DFT (r2SCAN) run on orthorhombic Mg9Ag11In4 [Cmmm] finished: heat of formation = -0.15 eV atom⁻¹
DFT (r2SCAN) run on triclinic Ag2HgNpO6 [P-1] finished: electron effective mass m_e* at 8° to [1−1−1] = 2.9 m_0, electron effective mass m_e* at 12° to [1−11] = 5.1 m_0, electron effective mass m_e* at 26° to [111] = 19 m_0
r2SCAN+U+rVV10 run on trigonal KCuMn2Br8 [P-3] finished: average partial charge on potassium by Bader partitioning = 0.89 e, average partial charge on copper by Bader partitioning = 0.89 e, average partial charge on manganese by Bader partitioning = 1.32 e, average partial charge on bromine by Bader partitioning = -0.55 e
r2SCAN+rVV10 run on C18H10BF2N3 [P-1] finished: C 2p PDOS per atom integrated over occupied states = 2.6, DOS-weighted average of E − E_VBM over occupied C 2p states = -5.33 eV, H 1s PDOS per atom integrated over occupied states = 0.7, DOS-weighted average of E − E_VBM over occupied H 1s states = -6.29 eV, B 2p PDOS per atom integrated over occupied states = 1.0, DOS-weighted average of E − E_VBM over occupied B 2p states = -7.37 eV
DFT (r2SCAN) run on hexagonal Sc2Fe3Al [P6_3/mmc] finished: closest Fe–Fe contact distance = 2.44 Å, NN Fe–Al separation = 2.55 Å, NN Sc–Fe separation = 2.93 Å
DFT (r2SCAN) run on orthorhombic TbPdSn [Pnma] finished: DOS at the Fermi level = 0.45 per eV per atom
DFT (r2SCAN) run on monoclinic CaLa2Co4Ga2 [C2/m] finished: closest Co–Co contact distance = 2.37 Å, NN Co–Ga separation = 2.43 Å, NN Ca–Co separation = 2.78 Å, NN La–Co separation = 3.00 Å
DFT (r2SCAN) run on orthorhombic BaNiSc2S4 [Cmcm] finished: C11 = 163 GPa, C12 = 55.1 GPa, C13 = 39.8 GPa, C22 = 133 GPa, C23 = 53.4 GPa, C33 = 151 GPa
r2SCAN+rVV10 run on monoclinic C10H18N2NiO8 [P2_1/c] finished: magnetic moment per atom = 0.05 μB/atom
r2SCAN+U run on tetragonal CuCoMnO4 [P4_122] finished: μ_Cu = -0.28 μB, μ_Co = 0.08 μB, μ_Mn = 3.01 μB
r2SCAN shifted to the HSE06 gap run on trigonal Ce2O2Se [P-3m1] finished: n_o(589 nm) = 2.44, n (E ∥ c, λ = 589 nm) = 2.36
DFT (r2SCAN) run on hexagonal NpIr3B2 [P6/mmm] finished: mean atomic volume = 13.5 Å³/atom
DFT (r2SCAN) run on orthorhombic RbCuCdF6 [Imma] finished: modulus of the copper nuclear quadrupole coupling e²Qq/h = 30.3 MHz, max. NQR freq. (Cu) = 15.2 MHz, cadmium electric field gradient (V_zz) = 11.2 ×10²¹ V/m², EFG asymmetry parameter η at the Cd site = 0.85
DFT (r2SCAN) run on tetragonal PdCuSn4 [I4/mcm] finished: palladium electric field gradient (V_zz) = -0.89 ×10²¹ V/m², EFG asymmetry parameter η at the Pd site = 0.00, modulus of the palladium nuclear quadrupole coupling e²Qq/h = 14.2 MHz, max. NQR freq. (Pd) = 4.26 MHz, copper electric field gradient (V_zz) = -1.78 ×10²¹ V/m², EFG asymmetry parameter η at the Cu site = 0.00
DFT (r2SCAN) run on orthorhombic SrLaGa3 [Cmcm] finished: heat of formation = -0.68 eV atom⁻¹
DFT (r2SCAN) run on orthorhombic YWFe6Co5 [Imm2] finished: Co 3d PDOS per atom integrated over occupied states = 7.7, Co 3d-band center vs. E_F (occupied states) = -2.68 eV
DFT (r2SCAN) run on ZrPdPtIn [F-43m] finished: free-carrier plasma energy without interband screening = 4.60 eV, lowest-energy plasmon = 7.61 eV, solar absorptance of an opaque sample = 45 %, visible light transmittance of a 10 nm film = 36 %, average interband contribution to Im(ε) in the 800–2500 nm range = 34
DFT (r2SCAN) run on orthorhombic Ca6AuIn5 [Cmmm] finished: bulk modulus B_0 = 40 GPa
r2SCAN+U run on BiFeO(AsO4) [P-1] finished: conduction-band effective mass = 1.20 m_0
DFT (r2SCAN) run on Li2RhGa [F-43m] finished: ħω_p = 6.71 eV, root-mean-square Fermi velocity = 8.60 ×10⁵ m/s, resistivity–mean free path product (ρλ) = 9.53 ×10⁻¹⁶ Ω m²
r2SCAN+rVV10 run on monoclinic HgCdBr3 [C2/m] finished: NN Hg–Br separation = 2.57 Å, NN Cd–Br separation = 2.70 Å
DFT (r2SCAN) run on LaGaGe [Cc] finished: mean atomic volume = 23.4 Å³/atom
DFT (r2SCAN) run on tetragonal Y2IrPd [P4/mmm] finished: DOS at the Fermi level = 0.63 per eV per atom
r2SCAN+U run on tetragonal Mg14NiMnO16 [P4/mmm] finished: average Bader volume of Mg = 4.5 Å^3, average Bader volume of Ni = 8.7 Å^3, average Bader volume of Mn = 8.9 Å^3, average Bader volume of O = 13.8 Å^3
r2SCAN+rVV10 run on tetragonal ordered MgTe0.75Se0.25 [P-4m2] finished: selenium electric field gradient (V_zz) = -6.03 ×10²¹ V/m², EFG asymmetry parameter η at the Se site = 0.00
DFT (r2SCAN) run on tetragonal ordered MnGa0.5Al0.5 [P4/mmm] finished: NN Mn–Al separation = 2.68 Å, NN Mn–Ga separation = 2.68 Å
r2SCAN+rVV10 run on Ba5Sb3Cl [P63/mcm] finished: Cl 3p PDOS per atom integrated over occupied states = 5.8, DOS-weighted average of E − E_VBM over occupied Cl 3p states = -5.67 eV
DFT (r2SCAN) run on tetragonal Sc2Rh5InSi2 [P4/mbm] finished: CIELAB lightness = 77, CIELAB a* (+ red, − green) = 1, b* value = 8, CIE 1976 a,b chroma = 8
r2SCAN+rVV10 run on C8H34Co4N4O18P6 [P-1] finished: C45 = 2.7 GPa, C46 = 1.0 GPa, C56 = 0.9 GPa
r2SCAN+rVV10 run on monoclinic C2H8Br3CdN [P2_1/c] finished: average Bader volume of N = 10.4 Å^3, average Bader volume of H = 5.6 Å^3, average Bader volume of Cd = 17.0 Å^3, average Bader volume of C = 9.6 Å^3, average Bader volume of Br = 37.1 Å^3
r2SCAN+U run on LuVO3 perovskite finished: average partial charge on lutetium by Bader partitioning = 2.20 e, average partial charge on vanadium by Bader partitioning = 1.92 e, average partial charge on oxygen by Bader partitioning = -1.37 e
r2SCAN+rVV10 run on K2AgLaCl6 [P21/c] finished: electron effective mass m_n* (density of states) = 43 m_0, N_c at room temperature = 7.1e+21 cm⁻³, energy difference between the first and second conduction bands = 0.00 eV, valence-band hole effective mass = 3.3 m_0, m_dh* = 9.3 m_0, VB effective density of states at room temperature = 7.1e+20 cm⁻³